First-principles data

Within PBEsol, Sn₄SiGe₃ in #8 is found to have an E_form of 0.1 eV per atom.